First-principles data

Calculations on S on the O site in Rh2O3(II)-type Ga2O3 (site 8d at 0.15 0.39 0.4, in the growth that favours it most) with r2SCAN with HSE06 band edges (remark: further charges may be stable) yield a formation energy with Fermi level at valence band top (charge +3) of -1.88 eV and a formation energy with Fermi level at valence band top (charge +1) of 0.95 eV.

With r2SCAN, we obtain for iridium-193 Mössbauer spectra of Sr3IrGe3 in #63 a quadrupole splitting (Ir) of 2.95 mm/s, a field gradient Vzz (Ir) of 17.7 ×10²¹ V/m² and a field gradient's asymmetry (Ir) of 0.71.

Calculations on gold-197 Mössbauer spectra of La2AuZnGe2 in #25 with r2SCAN yield a quadrupole splitting (Au) of 3.77 mm/s, a field gradient Vzz (Au) of 35.5 ×10²¹ V/m² and a field gradient's asymmetry (Au) of 0.09.

Calculations on CsLiHgF4 in #11 with r2SCAN yield a field gradient Vzz (Hg) of 13.7 ×10²¹ V/m², a field gradient's asymmetry (Hg) of 0.84, a quadrupole coupling size (Hg) of 128 MHz and a highest NQR line (Hg) of 71.4 MHz.